At the r²SCAN + Boltzmann transport with a constant mean free path level, CsCl-type TiBe (at the r2SCAN equilibrium geometry) (remark: this method missed its lab check) shows a 1/(e·abs(mean RH)) at 295 K of 0.433 ×10²² cm⁻³ and a Hall mobility at 295 K divided by the mean free path in nm of 4.83 cm²/Vs.

At the PBEsol + Boltzmann transport with a constant mean free path level, gamma-Nb₄N₃ (I4/mmm) (at the r2SCAN equilibrium geometry) (remark: the same calculation in r2SCAN missed its lab check) shows a 1/(e·abs(mean RH)) at 295 K of 13.0 ×10²² cm⁻³ and a Hall mobility at 295 K divided by the mean free path in nm of 0.466 cm²/Vs.

At the r²SCAN + Boltzmann transport with a constant mean free path level, CsCl-type LaZn (at the r2SCAN equilibrium geometry) (remark: this method missed its lab check; the lattice has imaginary phonons at 295 K in one or more functionals; the bands' parts of the mean Hall coefficient nearly cancel, so unequal scattering could change even its sign) shows a 1/(e·abs(mean RH)) at 295 K of 6.16 ×10²² cm⁻³ and a Hall mobility at 295 K divided by the mean free path in nm of 0.840 cm²/Vs.

At the PBEsol + Boltzmann transport with a constant mean free path level, lanthanum aluminum germanide (LaAl₂Ge₂) (P3̄m1) (at the r2SCAN equilibrium geometry) (remark: the same calculation in r2SCAN missed its lab check; so anisotropic that a polycrystal's value can lie far from the mean) shows a 1/(e·abs(mean RH)) at 295 K of 1.17 ×10²² cm⁻³ and a Hall mobility at 295 K divided by the mean free path in nm of 2.97 cm²/Vs.

According to r²SCAN+SOC + Boltzmann transport with a constant mean free path, tantalum nickel phosphide (Ta₅Ni₄P₄) (I4/m) (at the r2SCAN equilibrium geometry) (remark: the same calculation in r2SCAN missed its lab check) has a 1/(e·abs(mean RH)) at 295 K of 2.85 ×10²² cm⁻³ and a Hall mobility at 295 K divided by the mean free path in nm of 0.848 cm²/Vs.

According to HSE06 + Boltzmann transport with a constant mean free path, La5B2N6 (C2/m) (r2SCAN structure, axes b < c < a) (remark: the same calculation in r2SCAN missed its lab check; so anisotropic that a polycrystal's value can lie far from the mean) has a 1/(e·abs(mean RH)) at 295 K of 0.244 ×10²² cm⁻³ and a Hall mobility at 295 K divided by the mean free path in nm of 3.70 cm²/Vs.

At the r²SCAN+SOC + Boltzmann transport with a constant mean free path level, SrAg2 (Imma) (r2SCAN structure, axes a < b < c) (remark: the same calculation in r2SCAN missed its lab check) shows a 1/(e·abs(mean RH)) at 295 K of 1.81 ×10²² cm⁻³ and a Hall mobility at 295 K divided by the mean free path in nm of 1.84 cm²/Vs.

According to r²SCAN+SOC + Boltzmann transport with a constant mean free path, yttrium vanadium boride (YVB₄) (Pbam) (r2SCAN cell and atomic positions, with b > a > c) (remark: the same calculation in r2SCAN missed its lab check; so anisotropic that a polycrystal's value can lie far from the mean) has a 1/(e·abs(mean RH)) at 295 K of 0.660 ×10²² cm⁻³ and a Hall mobility at 295 K divided by the mean free path in nm of 2.18 cm²/Vs.

According to PBEsol + Boltzmann transport with a constant mean free path, tantalum nickel selenide (Ta₂NiSe₅) (Cmcm) (r2SCAN-optimized geometry with lattice parameters a < b < c) (remark: the same calculation in r2SCAN missed its lab check; without dispersion, so weakly bound layers or chains may lie too far apart; the mean Hall coefficient's sign depends on the scattering that is assumed; so anisotropic that a polycrystal's value can lie far from the mean) has a 1/(e·abs(mean RH)) at 295 K of 0.155 ×10²² cm⁻³ and a Hall mobility at 295 K divided by the mean free path in nm of 4.03 cm²/Vs.

According to r²SCAN + Boltzmann transport with a constant mean free path, C14 Laves phase Na₂Ba (P6₃/mmc) (at the r2SCAN equilibrium geometry) (remark: this method missed its lab check; a lower, magnetic state may exist; the bands' parts of the mean Hall coefficient nearly cancel, so unequal scattering could change even its sign) has a 1/(e·abs(mean RH)) at 295 K of 0.533 ×10²² cm⁻³ and a Hall mobility at 295 K divided by the mean free path in nm of 3.05 cm²/Vs.

According to r²SCAN + Boltzmann transport with a constant mean free path, zirconium palladium phosphide (Zr₅Pd₉P₇) (Amm2) (geometry optimized at the r²SCAN level, axis convention a < c < b) (remark: this method missed its lab check) has a 1/(e·abs(mean RH)) at 295 K of 0.444 ×10²² cm⁻³ and a Hall mobility at 295 K divided by the mean free path in nm of 2.58 cm²/Vs.

According to LAK + Boltzmann transport with a constant mean free path, Sr₃Ag₂ intermetallic (R3̄) (at the r2SCAN equilibrium geometry) (remark: the same calculation in r2SCAN missed its lab check) has a 1/(e·abs(mean RH)) at 295 K of 3.34 ×10²² cm⁻³ and a Hall mobility at 295 K divided by the mean free path in nm of 0.614 cm²/Vs.

According to PBEsol + Boltzmann transport with a constant mean free path, MgAg₂Cd intermetallic (Fm3̄m) (at the r2SCAN equilibrium geometry) (remark: the same calculation in r2SCAN missed its lab check) has a 1/(e·abs(mean RH)) at 295 K of 10.7 ×10²² cm⁻³ and a Hall mobility at 295 K divided by the mean free path in nm of 0.622 cm²/Vs.

At the r²SCAN+SOC + Boltzmann transport with a constant mean free path level, hexagonal ZrP (at the r2SCAN equilibrium geometry) (remark: the same calculation in r2SCAN missed its lab check) shows a 1/(e·abs(mean RH)) at 295 K of 0.584 ×10²² cm⁻³ and a Hall mobility at 295 K divided by the mean free path in nm of 4.16 cm²/Vs.

At the PBEsol + Boltzmann transport with a constant mean free path level, strontium copper arsenide (SrCu₂As₂) (I4/mmm) (at the r2SCAN equilibrium geometry) (remark: the same calculation in r2SCAN missed its lab check) shows a 1/(e·abs(mean RH)) at 295 K of 3.15 ×10²² cm⁻³ and a Hall mobility at 295 K divided by the mean free path in nm of 1.20 cm²/Vs.

According to r²SCAN + Boltzmann transport with a constant mean free path, yttrium ruthenium boride (YRu₃B₂) (P6/mmm) (at the r2SCAN equilibrium geometry) (remark: this method missed its lab check; the bands' parts of the mean Hall coefficient nearly cancel, so unequal scattering could change even its sign) has a 1/(e·abs(mean RH)) at 295 K of 19.5 ×10²² cm⁻³ and a Hall mobility at 295 K divided by the mean free path in nm of 0.288 cm²/Vs.

According to PBEsol + Boltzmann transport with a constant mean free path, D024 HfPt3 (P63/mmc) (r2SCAN structure) (remark: the same calculation in r2SCAN missed its lab check) has a 1/(e·abs(mean RH)) at 295 K of 0.800 ×10²² cm⁻³ and a Hall mobility at 295 K divided by the mean free path in nm of 1.02 cm²/Vs.

At the LAK + Boltzmann transport with a constant mean free path level, YGa₂ intermetallic (P6/mmm) (at the r2SCAN equilibrium geometry) (remark: the same calculation in r2SCAN missed its lab check; the lattice has imaginary phonons at 295 K in one or more functionals) shows a 1/(e·abs(mean RH)) at 295 K of 6.43 ×10²² cm⁻³ and a Hall mobility at 295 K divided by the mean free path in nm of 0.637 cm²/Vs.

According to HSE06 + Boltzmann transport with a constant mean free path, lutetium boride (LuB₁₂) (Fm3̄m) (at the r2SCAN equilibrium geometry) (remark: the same calculation in r2SCAN missed its lab check) has a 1/(e·abs(mean RH)) at 295 K of 1.34 ×10²² cm⁻³ and a Hall mobility at 295 K divided by the mean free path in nm of 2.53 cm²/Vs.

According to LAK + Boltzmann transport with a constant mean free path, rhodium bismuth sulfide (Rh₃Bi₂S₂) (C2/m) (r²SCAN geometry, cell setting with c < b < a) (remark: the same calculation in r2SCAN missed its lab check; so anisotropic that a polycrystal's value can lie far from the mean) has a 1/(e·abs(mean RH)) at 295 K of 1.94 ×10²² cm⁻³ and a Hall mobility at 295 K divided by the mean free path in nm of 0.914 cm²/Vs.

According to PBEsol + Boltzmann transport with a constant mean free path, silver bismuth sulfide (AgBi₆S₉) (C2/m) (r2SCAN-relaxed structure, b < a < c) (remark: the same calculation in r2SCAN missed its lab check; without dispersion, so weakly bound layers or chains may lie too far apart; so anisotropic that a polycrystal's value can lie far from the mean; numerically unsure, as it hardly conducts in one direction) has a 1/(e·abs(mean RH)) at 295 K of 0.0570 ×10²² cm⁻³.

According to PBEsol + Boltzmann transport with a constant mean free path, yttrium iridium boride (YIr₄B₄) (P4₂/n) (at the r2SCAN equilibrium geometry) (remark: the same calculation in r2SCAN missed its lab check; so anisotropic that a polycrystal's value can lie far from the mean) has a 1/(e·abs(mean RH)) at 295 K of 4.50 ×10²² cm⁻³ and a Hall mobility at 295 K divided by the mean free path in nm of 0.484 cm²/Vs.

At the r²SCAN + Boltzmann transport with a constant mean free path level, lanthanum rhodium silicide (La₂RhSi₃) (P6/mmm) (at the r2SCAN equilibrium geometry) (remark: this method missed its lab check; the bands' parts of the mean Hall coefficient nearly cancel, so unequal scattering could change even its sign) shows a 1/(e·abs(mean RH)) at 295 K of 1.05 ×10²² cm⁻³ and a Hall mobility at 295 K divided by the mean free path in nm of 1.91 cm²/Vs.

According to r²SCAN + Boltzmann transport with a constant mean free path, antiperovskite Ti₃AlC (at the r2SCAN equilibrium geometry) (remark: this method missed its lab check; the lattice has imaginary phonons at 295 K in one or more functionals) has a 1/(e·abs(mean RH)) at 295 K of 2.85 ×10²² cm⁻³ and a Hall mobility at 295 K divided by the mean free path in nm of 1.34 cm²/Vs.

At the r²SCAN+SOC + Boltzmann transport with a constant mean free path level, LaRh2Si2 (I4/mmm) (r2SCAN structure) (remark: the same calculation in r2SCAN missed its lab check) shows a 1/(e·abs(mean RH)) at 295 K of 13.8 ×10²² cm⁻³ and a Hall mobility at 295 K divided by the mean free path in nm of 0.286 cm²/Vs.

According to r²SCAN + Boltzmann transport with a constant mean free path, Lu5Au2Te2 (Cmce) (r2SCAN structure, axes b < c < a) (remark: this method missed its lab check; without dispersion, so weakly bound layers or chains may lie too far apart; so anisotropic that a polycrystal's value can lie far from the mean) has a 1/(e·abs(mean RH)) at 295 K of 2.28 ×10²² cm⁻³ and a Hall mobility at 295 K divided by the mean free path in nm of 0.763 cm²/Vs.

According to PBEsol + Boltzmann transport with a constant mean free path, Y₄Co₃Ga₁₆ intermetallic (P4/mmm) (at the r2SCAN equilibrium geometry) (remark: the same calculation in r2SCAN missed its lab check; so anisotropic that a polycrystal's value can lie far from the mean) has a 1/(e·abs(mean RH)) at 295 K of 0.667 ×10²² cm⁻³ and a Hall mobility at 295 K divided by the mean free path in nm of 2.46 cm²/Vs.

According to HSE06 + Boltzmann transport with a constant mean free path, C49 HfSi₂ (r2SCAN cell and atomic positions, with b > a > c) (remark: the same calculation in r2SCAN missed its lab check; so anisotropic that a polycrystal's value can lie far from the mean) has a 1/(e·abs(mean RH)) at 295 K of 0.384 ×10²² cm⁻³ and a Hall mobility at 295 K divided by the mean free path in nm of 7.30 cm²/Vs.

According to HSE06 + Boltzmann transport with a constant mean free path, platinum cadmium phosphide (Pt₅CdP) (P4/mmm) (at the r2SCAN equilibrium geometry) (remark: the same calculation in r2SCAN missed its lab check) has a 1/(e·abs(mean RH)) at 295 K of 1.64 ×10²² cm⁻³ and a Hall mobility at 295 K divided by the mean free path in nm of 2.30 cm²/Vs.

At the r²SCAN+SOC + Boltzmann transport with a constant mean free path level, CaPdIn₄ intermetallic (Cmcm) (geometry optimized at the r²SCAN level, axis convention a < c < b) (remark: the same calculation in r2SCAN missed its lab check) shows a 1/(e·abs(mean RH)) at 295 K of 3.31 ×10²² cm⁻³ and a Hall mobility at 295 K divided by the mean free path in nm of 1.13 cm²/Vs.

According to HSE06 + Boltzmann transport with a constant mean free path, Sc3OsC4 (C2/m) (r2SCAN structure, axes b < c < a) (remark: the same calculation in r2SCAN missed its lab check; may not be converged; so anisotropic that a polycrystal's value can lie far from the mean) has a 1/(e·abs(mean RH)) at 295 K of 2.11 ×10²² cm⁻³ and a Hall mobility at 295 K divided by the mean free path in nm of 1.07 cm²/Vs.

At the LAK + Boltzmann transport with a constant mean free path level, MAX-phase Ti₂AlN (at the r2SCAN equilibrium geometry) (remark: the same calculation in r2SCAN missed its lab check) shows a 1/(e·abs(mean RH)) at 295 K of 7.90 ×10²² cm⁻³ and a Hall mobility at 295 K divided by the mean free path in nm of 0.580 cm²/Vs.